According to optB88-vdW, neutral V_Si (site 3 of 7) in monoclinic TaTi₇Si₇Ge (Pm, no. 6) (32-atom simulation cell, with respect to the elemental phases) (remark: doubtful: it includes the strain energy of another functional's geometry) has a ΔEf of 1.21 eV.

According to HSE06, neutral Ir_Sn (4-fold site) in tetragonal Sr₂Ir₄ZnSn₃ (P4̄m2, no. 115) (30-atom simulation cell, with respect to the elemental phases) (remark: doubtful: it includes the strain energy of another functional's geometry) has a ΔEf of 1.68 eV.